Simulation summary

- α-AlF3(01-12) at its sixfold site, reaction Al(OiPr)2* + F* → Al vacancy + AlF(OiPr)2(g) at a top Al atom (originally bonded to 6 F), 1.92 nm² cell: HSE06-D3(BJ)//r2SCAN+rVV10 (remark: not checked against measurements; a state may be metastable) etch product desorption energy 5.79 eV